Computed values

TiGe3O8 (P2/m) was studied in TPSSh, where its theoretical band gap equals 2.5 eV.

Within HSE06, ZnGa2Se2S2 (C2) is found to have a theoretical band gap of 2.5 eV.

Within LDA, Y6P3TeSe2 (C2/m) (same cell size and shape as Sc6P3TeSe2) is found to have a theoretical band gap of 0.0 eV.

Within DD-r²SCANH, ZnHOF (R3m) (started as R3m) is found to have a theoretical band gap of 7.6 eV. Experiment gives ZnHOF (Pna21) an optical gap of 3.25 eV (298 K, indirect transition assumed, UV-Vis Tauc plot).

Al2Ga2NAs3 (Cm) was studied in PBE0, where its theoretical band gap equals 0.9 eV.

ordered In0.5Ga0.5P0.25Sb0.75 (P3m1) (same cell size and shape as In2Ga2AsSb3) was studied in AM05, where its theoretical band gap equals 0.0 eV.

Within TPSS, ordered Mg0.5Zn0.5Hf0.5Ti0.5N2 (P2/m) (+2.4% biaxial strain in (001), no Poisson relaxation) is found to have a theoretical band gap of 0.8 eV.

Ba3P2O2S6 (P-3m1) was studied in HSE06, where its theoretical band gap equals 3.1 eV.

Al3B2P5 (Imm2) was studied in HSE06, where its theoretical band gap equals 1.3 eV.

Within SCAN, MnGa (P213) (at 15 GPa) is found to have a theoretical band gap of 0.0 eV.

Within HSE06, Al3Ni2 (Cmmm) is found to have a theoretical band gap of 0.0 eV.

Rb2TlInTe2 (Pm) was studied in r²SCAN+SOC, where its theoretical band gap equals 1.1 eV.

Zn3CdAs4O14 (P1) was studied in HSE06, where its theoretical band gap equals 4.1 eV.

BaSeWO6 (P3) was studied in HSE06, where its theoretical band gap equals 4.7 eV.

Cu2SnSiO6 (Pmm2) (+2.25% shear strain between [100] and [010]) was studied in PBEsol (remark: not the ground state; doubtful: it relaxed to a cell whose proportions differ from the given one's by over 8%), where its theoretical band gap equals 0.0 eV.

Within AM05, Sr2Ag2AsPO8 (Amm2) is found to have a theoretical band gap of 1.6 eV.